Simulation summary

WC predicts that Mg3SeS2 (Cmcm) has an alloy formation enthalpy from the P63/mmc parent compounds MgSe and MgS of 8.985 meV atom⁻¹.